DFT results

Formula, Space group, System, Functional, Calculated energy gap [eV]
CuAu2Ti(1 1 0) slab, "P4/mmm, No. 123", slab thickness = 6.3 Å, BEEF-vdW, 0.00
RhOsBaP2, "I-4m2, No. 119", -, r2SCAN+SOC, 0.00